DFT results

At the r²SCAN-D4//rev-vdW-DF2 level, solid Ga2(C6H14NO)2(Me)4 (C6H14NO has SMILES CC(C)N([O-])C(C)C) (molecular crystal, P-1, Z = 1 per primitive cell, hypothetical packing taken from the Al analogue) (remark: the same calculation in rev-vdW-DF2 missed its lab check on differences between like compounds; melting and decomposition are ignored; this method overstates metal-organics' vapor pressures, on average over tenfold) shows a log10 of the vapor pressure in Pa (25 °C) of -1.9, a log10 of the vapor pressure in Pa (100 °C) of 2.1, a log10 of the vapor pressure in Pa (150 °C) of 3.9, a log10 of the vapor pressure in Pa (200 °C) of 5.3 and a sublimation temperature at a vapor pressure of 1 Torr of 374 K.
At the PBEsol on rescaled r²SCAN geometries level, a single S atom inserted into amorphous WSi2 (single periodic cell, highest barrier point of the easiest cell-spanning diffusion path, surrounded by Si at 2.11 Å, Si at 2.13 Å, W at 2.31 Å, static energies without ZPE) (remark: not checked against measurements; a most stable site has a host atom moved to another place, and a lower one may have been missed; for H in metallic glasses such barriers are mostly above the measured ones; a learned potential made the glass) shows an activation energy of diffusion of 3.32 eV.
According to r²SCAN+rVV10, an adatom of vanadium on free-standing monolayer 2H-WS2 (remark: the carrier is lower when delocalised; such values missed their lab check) has a transition level above valence band (0/-1) of 2.42 eV, a transition level below conduction band (0/-1) of -0.44 eV and a transition level relative to the vacuum level (0/-1) of -3.54 eV.
At the DFT (PBEsol) level, polar orthorhombic (Pca21) ZrO2 with Al on 3.12% of the cation sites and H on 1.56% of the anion sites (unstressed, one Zr31AlO63H special quasi-random structure, single-domain, long axis labelled 1, positive 3 along the polarization relative to the fluorite parent phase) (remark: not checked against measurements) shows an elastic constant C11 of 351 GPa, an elastic constant C22 of 366 GPa, an elastic constant C33 of 354 GPa, an elastic constant C23 of 122 GPa, an elastic constant C13 of 108 GPa and an elastic constant C12 of 139 GPa.
At the HSE06 on r²SCAN+rVV10 geometries level, tetragonal HfO2:Al,V (P42/nmc, 6.25% Al and 6.25% V relative to all cations) (stress-free, Hf28Al2V2O64 SQS supercell, one configuration) (remark: the same calculation in r2SCAN+rVV10 missed its lab check; the tetragonal cell is distorted, and is tetragonal only on average) shows an energy relative to the polar Pca21 phase of -24.5 meV per formula unit.
According to harmonic transition-state theory on optB88-vdW//rev-vdW-DF2, the elementary step Al(CH3)2Cl* → Al(CH3)2* + Cl* on the Al termination of Al3Ta(110) at 15.1 nm⁻² F precoverage (slab cell with a surface area of 1.4 nm²) (remark: the same calculation in rev-vdW-DF2 missed its lab check on clean surfaces' barriers; the layer has a lower arrangement that the search missed; the surface itself rearranges; counts from the reactant's rearranged layer; the search may have missed a lower arrangement of the layer; may include a further rebuilding of the surface; any barrier to entering the layer is left out; may be too fast, as any rise to the separated fragments isn't counted) has a log10 of the reaction probability per collision from the gas (300 °C, if the layer doesn't block it) of 0.0.
According to RPBE, F diffusion along the Σ5 (310)[001] symmetric tilt grain boundary in fcc Ir (remark: the same calculation in r2SCAN missed its lab check) has an energy of the substitutional F above the most stable state of F there of 0.00 eV, an energy of the pair of substitutional F and a vacancy on Ir sites above the most stable state of F there of 0.80 eV and an energy of the interstitial F above the most stable state of F there of 0.18 eV.
According to rev-vdW-DF2, the reaction CCCCC* → CCC* + C2* on Al/Cu-terminated θ-CuAl2(101) (remark: not checked against measurements; the surface itself rearranges) has a reaction energy (each species adsorbed separately) of 0.30 eV.
According to harmonic transition-state theory on rev-vdW-DF2, Cl atom transfer from adsorbed Al(CH3)2Cl to the Al-terminated Ni2Al3(10-11) surface, leaving Al(CH3)2* (remark: this method missed its lab check on barriers) has a log10 of the forward rate constant in s⁻¹ (200 °C) of 10.1, a log10 of the forward rate constant in s⁻¹ (300 °C) of 10.5, a log10 of the forward rate constant in s⁻¹ (400 °C) of 10.9, a log10 of the backward rate constant in s⁻¹ (300 °C, per site at unit coverages) of 9.5 and a log10 of the reaction probability per collision from the gas (300 °C) of 0.0.
According to r²SCAN+rVV10, a top Co atom (originally bonded to 5 O) carrying 2 acnac (the surface has 2 H on its O atoms; acnac = 4-iminopent-2-en-2-olate) on bare (100) facet of CoO (1.42 nm² slab cell) (remark: another spin state is close in energy) has a Bader charge of the Co atom of 1.29 e, a total Bader charge of the ligands of -1.42 e, an outward displacement of the Co atom of 2.04 Å, a length of the Co atom's shortest bond to the surface of 1.95 Å and a number of the Co atom's remaining bonds to the surface of 1.
At the DFT (PBEsol) level, a single Mg adatom at an A step (with a square microfacet) of Os(0001) shows an energy at the step's foot relative to the terrace of -0.963 eV.
At the r²SCAN+rVV10 level, a shorted thin-film capacitor of wurtzite-structured AlN(0001) with Ni-terminated NiSi2(001) as top and bottom electrodes (8 cation planes thick, fluorite-type NiSi2 strained to fit the film, abrupt single-domain model, polarized from bottom to top, with one N vacancy in the outermost layer at the bottom interface, one per 75 Å², neutral cell, planes counted from the interface that the polarization points away from) (remark: not checked against measurements; an electrode reconstructed) shows a defect-induced band shift relative to the Fermi level in cation plane 1 of -0.21 eV, a defect-induced band shift relative to the Fermi level in cation plane 2 of -0.12 eV, a defect-induced band shift relative to the Fermi level in cation plane 3 of -0.09 eV, a defect-induced band shift relative to the Fermi level in cation plane 4 of -0.08 eV, a defect-induced band shift relative to the Fermi level in cation plane 5 of -0.06 eV and a defect-induced band shift relative to the Fermi level in cation plane 6 of -0.04 eV.
At the r²SCAN+rVV10 level, the band of the Ge-S stretch of SH bonded to Ge (3 modes per cell) at the reacting site before the step S-H* + Hf(NMe2)4 → S-Hf(NMe2)3* + HNMe2 on Ge(100)-(2×1):H,SH (one of each per dimer, SH at the same end of every dimer in a row) (1.3 nm² per periodic cell) (remark: not checked against measurements) shows an infrared intensity (per cell, field normal to the surface) of 16 km/mol.
According to r²SCAN+rVV10, antipolar orthorhombic (Pbca) ZrO2 with Ta on 6.25% of the cation sites and N on 3.12% of the anion sites (stress-free, one quasi-random Zr30Ta2O62N2 cell) has an effective coordination number of Ta of 6.8, a mean bond length of Ta of 2.067 Å, an effective coordination number of Zr of 6.8, a mean bond length of Zr of 2.151 Å, an effective coordination number of N of 3.8 and a mean bond length of N of 2.115 Å.
At the HISS level, an O vacancy with 2 F atoms added near the interface between GeO2 and Ge(001) (0.4 Å into the a-GeO2 from interface 1) (remark: one site in one model; shallow levels aren't counted) shows a stable charge across the gap of Ge of 0.00 e.
According to r²SCAN on HSE06 geometries, interstitial N next to interstitial N in wurtzite AlN [P63mc] (charge +1, spin 1/2, about C1 symmetry, nucleus: N with 2 N at 1.34 to 1.40 Å and 2 Al at 1.81 to 2.28 Å, part of the defect and with the most spin) has a quadrupole coupling eQVzz/h of ¹⁴N of 4.27 MHz and a net spin on the atom (in its Voronoi cell) of 0.418 electrons.